Simulation summary

We ran MS2 on A15 Nb$_{3}$Pb [Pm-3n] and found that its DOS near E$_{F}$ (about ±0.4 eV) is 1.144 states/eV per atom. When intermetallic MgAl [Pmma] is calculated with r2SCAN meta-GGA, the DOS near E$_{F}$ (about ±0.4 eV) is 0.370 states/eV per atom and the ω$_{max}$(Γ) of the simulation cell is 313.1 1/cm. We ran r2SCAN meta-GGA on hexagonal Ti$_{5}$Si$_{3}$ and found that its DOS near E$_{F}$ (about ±0.4 eV) is 0.616 states/eV per atom. When Ag7Au5In2Sn2 [I-42m] is calculated with DFT (PBEsol), the DOS near E$_{F}$ (about ±0.4 eV) is 0.304 states/eV per atom and the formation energy referenced to the P4/mmm phases of Ag$_{6}$InSn and Au$_{6}$InSn is -34.54 meV per atom. When a neutral Nb monovacancy (VNb) (site 1 of 2) in ordered Ta$_{0.25}$Nb$_{0.75}$O$_{2}$ [Cmmm] (24-atom supercell) is calculated with DFT (PBE), the DOS near E$_{F}$ (about ±0.4 eV) is 0.208 states/eV per atom. When Sn on the Al site (SnAl) (next to 12 Al) in intermetallic CuAl$_{3}$ [P4/mmm] (on 1 of 24 sublattice sites) is calculated with DFT-LDA, the DOS near E$_{F}$ (about ±0.4 eV) is 0.331 states/eV per atom. We ran DFT (PBEsol) on O on the N site (ON) (next to 3 Hf and 3 Zr) in hafnium tantalum zirconium nitride (HfTaZrN$_{3}$) [P3m1] (16.7% O doping) and found that its DOS near E$_{F}$ (about ±0.4 eV) is 0.345 states/eV per atom. When B2 C1 La1 Ni2 [I4/mmm] is calculated with DFT (PBE), the DOS near E$_{F}$ (about ±0.4 eV) is 0.350 states/eV per atom. When calcium palladium arsenide (CaPd$_{2}$As$_{2}$) [I4/mmm] is calculated with r2SCAN meta-GGA, the DOS near E$_{F}$ (about ±0.4 eV) is 0.391 states/eV per atom. When intermetallic Mn$_{3}$CuAu$_{2}$Sn$_{2}$ [Amm2] is calculated with AM05, the DOS near E$_{F}$ (about ±0.4 eV) is 0.726 states/eV per atom, the spin polarization near the Fermi level is -34.49 % and the largest atomic spin magnetic moment is 3.332 μ_B. We ran DFT (PBEsol) on ordered CsHf$_{0.5}$Ti$_{0.5}$Br$_{3}$ [P-3m1] and found that its DOS near E$_{F}$ (about ±0.4 eV) is 0.414 states/eV per atom, its spin polarization near the Fermi level is 9.95 % and its largest atomic spin magnetic moment is 1.032 μ_B. We ran DFT (PBE) on titanium cobalt germanide (Ti$_{4}$Co$_{7}$Ge$_{6}$) [Im-3m] and found that its DOS near E$_{F}$ (about ±0.4 eV) is 0.611 states/eV per atom. When Cu substituting for Pt (6-fold site) in LaPt5 [P6/mmm] (3.33% Cu) is calculated with DFT (PBE), the DOS near E$_{F}$ (about ±0.4 eV) is 0.666 states/eV per atom. We ran r2SCAN+rVV10 on ordered Sn$_{0.375}$Si$_{0.125}$Ge$_{0.5}$ [P3m1] and found that its DOS near E$_{F}$ (about ±0.4 eV) is 0.064 states/eV per atom. We ran DFT (PBEsol) on ZrNbCN [P4/mmm] and found that its DOS near E$_{F}$ (about ±0.4 eV) is 0.378 states/eV per atom. When neutral Ge on the Si site (GeSi) (next to 4 C) in C1 Ge1 Si2 [R3m] (32-atom supercell) is calculated with DFT-LDA, the DOS near E$_{F}$ (about ±0.4 eV) is 0.200 states/eV per atom. We ran DFT (PBE) on a neutral Se-on-Sn antisite in Cd2SnSe3 [P-3m1] (24-atom cell) and found that its DOS near E$_{F}$ (about ±0.4 eV) is 0.121 states/eV per atom. We ran BLYP on C1 Ge3 Si4 [Pm] and found that its DOS near E$_{F}$ (about ±0.4 eV) is 0.093 states/eV per atom. We ran optB86b-vdW on Bi on the Ti site (BiTi) in a sheet of titanium molybdenum telluride (TiMoTe$_{4}$) (16.7% Bi doping) and found that its DOS near E$_{F}$ (about ±0.4 eV) is 0.657 states/eV per atom. We ran DFT-LDA on Ta on the Mo site (TaMo) (site 1 of 2) in ordered W$_{0.5}$Mo$_{0.5}$N [P3m1] (25% Ta doping) and found that its DOS near E$_{F}$ (about ±0.4 eV) is 0.341 states/eV per atom. We ran DFT (PBEsol) on intermetallic FeNi$_{2}$ [I4/mmm] and found that its DOS near E$_{F}$ (about ±0.4 eV) is 1.005 states/eV per atom, its spin polarization near the Fermi level is -40.81 % and its largest atomic spin magnetic moment is 2.552 μ_B. We ran DFT (PBEsol) on palladium platinum arsenide (PdPtAs$_{4}$) [P2$_{1}$/c] and found that its DOS near E$_{F}$ (about ±0.4 eV) is 0.146 states/eV per atom and its formation energy referenced to the Pa-3 phases of PtAs$_{2}$ and PdAs$_{2}$ is 0.969 meV per atom. When tantalum tungsten carbide (TaWC$_{2}$) [P-6m2] is calculated with DFT-LDA, the DOS near E$_{F}$ (about ±0.4 eV) is 0.474 states/eV per atom. When a neutral Ta-on-Si antisite (site 1 of 3) in TaSiC2 [P3m1] (36-atom cell) is calculated with DFT-LDA, the DOS near E$_{F}$ (about ±0.4 eV) is 0.363 states/eV per atom. We ran DFT (PBE) on a neutral Ag vacancy in α′-Ag3In [Pm-3m] (32-atom cell) (remark: doubtful) and found that its DOS near E$_{F}$ (about ±0.4 eV) is 0.353 states/eV per atom. We ran DFT (PBE) on MnFeNi2 [P4/mmm] (remark: doubtful) and found that its DOS near E$_{F}$ (about ±0.4 eV) is 1.213 states/eV per atom and its spin polarization near the Fermi level is 5.13 %. We ran r2SCAN meta-GGA on Lu on the Sc site (LuSc) in intermetallic ScSn$_{3}$ [P6$_{3}$/mmc] (16.7% Lu doping) and found that its DOS near E$_{F}$ (about ±0.4 eV) is 0.543 states/eV per atom. We ran GFN1-xTB (tight binding) on P on the C site (PC) (site 1 of 6) in C6 Si5 Ta1 [P3m1] (4.17% P doping) (remark: doubtful: the average over energy may be far from the value at the Fermi level itself, and can even change the other way) and found that its DOS near E$_{F}$ (about ±0.4 eV) is 0.223 states/eV per atom. We ran r2SCAN+rVV10 on C15 CaPd2 [Fd-3m] and found that its DOS near E$_{F}$ (about ±0.4 eV) is 0.457 states/eV per atom. We ran DFT (PBE) on N on the O site (NO) (next to 2 W) in potassium zirconium tungsten oxide (K$_{2}$ZrWO$_{6}$) [P4/mmm] (8.33% N doping) (remark: doubtful) and found that its DOS near E$_{F}$ (about ±0.4 eV) is 0.229 states/eV per atom. When intermetallic TaCr$_{2}$ [P6$_{3}$/mmc] is calculated with optB88-vdW, the DOS near E$_{F}$ (about ±0.4 eV) is 0.989 states/eV per atom. We ran DFT (PBE) on B1 Ni1 Si2 Ti5 [Amm2] and found that its DOS near E$_{F}$ (about ±0.4 eV) is 0.918 states/eV per atom.